Calculated properties

| formula | system | method | remark | result |
|---|---|---|---|---|
| the reaction Ir(MeCp)(cod)* → Ir(cyclo[CCH2CH2CHCHCH2CH2CH])(MeCp)* + H* on Ir(111) precovered with 5.6 NH per nm² | 1.61 nm² cell, cod: 1,5-cyclooctadiene | harmonic transition-state theory on rev-vdW-DF2 | this method missed its lab check on clean surfaces' barriers; the layer has a lower arrangement that the search missed; the search may have missed a lower arrangement of the layer; any barrier to entering the layer is left out; may be too fast, as any rise to the separated fragments isn't counted | log10 of the reactive uptake coefficient at 300 °C, excluding site blocking by the layer -4.8 |
| reaction NH3* → NH2* + H* on Ru(0001) precovered with 1.3 chd per nm² | 1.59 nm² cell, chd: 1,3-cyclohexadiene | harmonic transition-state theory on optB88-vdW//rev-vdW-DF2 | the same calculation in rev-vdW-DF2 missed its lab check on clean surfaces' barriers; the search may have missed a lower arrangement of the layer; any barrier to entering the layer is left out | log10 of the reactive uptake coefficient at 300 °C, excluding site blocking by the layer -3.4 |
| reaction Ni(tmeda)Cl2* → Ni(CH3N(CH2)CH2CH2N(CH3)CH3)Cl2* + H* on Al/Ni-terminated NiAl(110) precovered with 12.2 Al per nm² | 1.64 nm² cell, tmeda: tetramethylethylenediamine | harmonic transition-state theory on r2SCAN+rVV10//rev-vdW-DF2 | the same calculation in rev-vdW-DF2 missed its lab check on clean surfaces' barriers; only an estimate, as no saddle converged; may be too fast, as any rise to the separated fragments isn't counted; may be bound too weakly, as this method favours another spin | log10 of the reaction probability per gas-surface collision at 300 °C 0.0 |
| loss of one H atom from adsorbed CH₃OH to the Rh(111) surface, leaving CH₂OH* and H*, at a CH₂CHCH₂ precoverage of 3.0 per nm² | 1.01 nm² cell | harmonic transition-state theory on r2SCAN+rVV10//rev-vdW-DF2 | the same calculation in rev-vdW-DF2 missed its lab check on clean surfaces' barriers; any barrier to entering the layer is left out; the slab's lower magnetic state isn't used | log10 of the reactive uptake coefficient at 300 °C, excluding site blocking by the layer -2.9 |
| MoBr₄* → MoBr₃* + Br* on Mo(110) already carrying 5.3 × 10¹⁴ I adatoms/cm² | 1.12 nm² cell | harmonic transition-state theory on optB88-vdW//rev-vdW-DF2 | the same calculation in rev-vdW-DF2 missed its lab check on clean surfaces' barriers; the barrier may be too high, as the path starts above the reactants' lowest state; the layer rearranges into a higher form than its reference, and a lower one may exist; the barrier may be too low, as DFT didn't follow the whole path | log10 of the reactive uptake coefficient at 300 °C, excluding site blocking by the layer 0.0 |
| dissociation of CO₂* into CO* and O* on the Si-terminated (112) surface of tetragonal MoSi₂ precovered with 7.3 O atoms/nm² | 1.24 nm² cell | harmonic transition-state theory on rev-vdW-DF2 | this method missed its lab check on clean surfaces' barriers; the layer has a lower arrangement that the search missed; the surface itself rearranges; counts from the reactant's rearranged layer; the top may be too high, as its layer is in a higher form than the reactant's; may include a further rebuilding of the surface; any barrier to entering the layer is left out; only an estimate, as no saddle converged | log10 of the reactive uptake coefficient at 300 °C, excluding site blocking by the layer 0.0 |
| AlH(CH₃)₂(ads) → AlH(CH₃)(ads) + CH₃(ads) on θ-CuAl₂(001) (Al-terminated, Cu precoverage 21.9 nm⁻²) | 1.46 nm² cell | harmonic transition-state theory on optB88-vdW//rev-vdW-DF2 | the same calculation in rev-vdW-DF2 missed its lab check on clean surfaces' barriers; the layer has a lower arrangement that the search missed; the surface itself rearranges; counts from the reactant's rearranged layer; the top may be too high, as its layer is in a higher form than the reactant's; the layer is metastable | log10 of the reaction probability per gas-surface collision at 300 °C 0.0 |